We ran r²SCAN+rVV10 on the band of the O-H stretch of weakly hydrogen-bonded OH bonded to Si (3 modes per cell) at the reacting site after the step O-H* + SiMe3Cl → O-SiMe2Cl* + CH4 on OH-terminated α-cristobalite SiO₂(101) with 4.9 single Si-OH groups per nm² (cell covering 1.6 square nanometres) (remark: such values missed their lab check in r2SCAN+rVV10; the product may have lower forms; rough for a hydrogen-bonded group) and found that its 0→1 transition wavenumber (Morse oscillator estimate) is 3529 cm-1.
When the band of the antisymmetric N-H stretch of weakly hydrogen-bonded NH2 bonded to Si (5 modes per cell) at the reacting site before the step N-H* + Hf(NMe2)4 → N-Hf(NMe2)3* + HNMe2 on NH₂/NH-terminated β-Si₃N₄(0001) (6.0 NH₂ nm⁻², 6.0 NH nm⁻²) (cell covering 1.5 square nanometres) is calculated with r²SCAN+rVV10 (remark: such values missed their lab check in r2SCAN+rVV10; rough for a hydrogen-bonded group), the 0→1 transition wavenumber (Morse oscillator estimate) is 3442 cm-1.